{"formula": "Ba4AsO", "sg": "Cm", "xc": "r²SCAN+rVV10", "log moment slope with log volume": -0.17, "hydrostatic bulk modulus [GPa]": 12.5}
{"formula": "Al2Ni9Ta", "sg": "No. 123", "xc": "r2SCAN", "log moment slope with log volume": 1.17, "hydrostatic bulk modulus [GPa]": 215}
{"formula": "BaTbMn2O6", "sg": "Cmmm", "xc": "r²SCAN+U", "remark": "4f moments left out", "log moment slope with log volume": 0.50, "hydrostatic bulk modulus [GPa]": 176}
{"formula": "MnV3S8", "sg": "P63mc", "xc": "r2SCAN", "log moment slope with log volume": 1.18, "hydrostatic bulk modulus [GPa]": 57.9}
{"formula": "AlNiPt3", "sg": "No. 63", "xc": "r2SCAN", "log moment slope with log volume": 1.34, "hydrostatic bulk modulus [GPa]": 229}
{"formula": "VWCr3", "sg": "Cmcm", "xc": "r2SCAN", "log moment slope with log volume": 4.34, "hydrostatic bulk modulus [GPa]": 163}
{"formula": "Ge2Mn2Sc", "sg": "No. 139", "xc": "r2SCAN", "log moment slope with log volume": 1.17, "hydrostatic bulk modulus [GPa]": 78.7}
{"formula": "CrMn3Se6", "sg": "No. 148", "xc": "r2SCAN", "log moment slope with log volume": 0.38, "hydrostatic bulk modulus [GPa]": 49.8}
{"formula": "AlInScZr", "sg": "No. 99", "xc": "r2SCAN", "log moment slope with log volume": 2.71, "hydrostatic bulk modulus [GPa]": 88.2}
{"formula": "Gd2PbPd2", "sg": "No. 127", "xc": "r2SCAN", "log moment slope with log volume": 0.02, "hydrostatic bulk modulus [GPa]": 87.3}
{"formula": "CdGdPd", "sg": "No. 189", "xc": "r2SCAN", "log moment slope with log volume": 0.08, "hydrostatic bulk modulus [GPa]": 86.6}
{"formula": "Al4Fe5Mn", "sg": "No. 25", "xc": "r2SCAN", "log moment slope with log volume": 0.88, "hydrostatic bulk modulus [GPa]": 129}
{"formula": "AlCoMn2", "sg": "No. 216", "xc": "r2SCAN", "log moment slope with log volume": 1.34, "hydrostatic bulk modulus [GPa]": 104}
{"formula": "C2H6NiO6", "sg": "P21/c", "xc": "r²SCAN+U+rVV10", "log moment slope with log volume": 0.00, "hydrostatic bulk modulus [GPa]": 35.7}
{"formula": "Mn2As", "sg": "P4/nmm", "xc": "r2SCAN", "log moment slope with log volume": 0.63, "hydrostatic bulk modulus [GPa]": 74.1}
{"formula": "Ba6PS4", "sg": "No. 63", "xc": "r²SCAN+rVV10", "log moment slope with log volume": 0.99, "hydrostatic bulk modulus [GPa]": 36.8}